According to DFT-HSE06, Ca,O-codoped wurtzite Al0.67Sc0.33N with 8.33% of the cation sites occupied by Ca and 8.33% of the anion sites by O (0 GPa, Al28Sc16Ca4N44O4 quasirandom supercell, single configuration) (remark: this method missed its lab check) has a calculated band gap Eg (counting any defect levels) of 4.34 eV.